First-principles data

## bare, unpassivated (001) surface of the C54 polymorph of TiSi2, surface Ti atom (bonded to 8 Si, and to C of the adsorbate; level with the adsorbate-free surface's top heavy atom; one of 2 alike) beside intact adsorbed C2H4, coverage 0.64 per nm²
RPBE ΔSCF on r²SCAN+rVV10 geometries results
remark: its lab check passed, but had no case like this; the thin slab distorts; the surface is metastable, as it has a lower form
Ti 2p3/2 relative binding energy (substrate line set to zero): 0.36 eV

## TiN(111), with a full layer of O in the places of the next N, and H on one O in three, surface Ti atom (bonded to 2 O and 3 N, and to N of the adsorbate; 1.0 Å below the adsorbate-free surface's top heavy atom; one of 2 alike) beside adsorbed atomic N, coverage 1.08 per nm²
RPBE ΔSCF on r²SCAN+rVV10 geometries results
remark: its lab check passed, but had no case like this; an idealized termination; a bond of the surface opens
Ti 2p3/2 relative binding energy (substrate line set to zero): 0.56 eV